Computed values

At the r2SCAN+rVV10 level, NMe3 adsorbed on bare α-MoO3(010) (coverage 0.77 per nm², intact) (remark: the gap nearly closes, so it's sensitive to the cell and method) shows a shortest non-bonded adsorbate N to surface O distance of 2.80 Å and a largest-magnitude change in C-N bond length on adsorption (signed) of -0.014 Å.